Formula, Space group, System, Functional, Surface energy per unit area [J m-2]
Mg2HfO4, C2/m, "(110) surface, 12.6 Å film", DFT-PBEsol, 1.47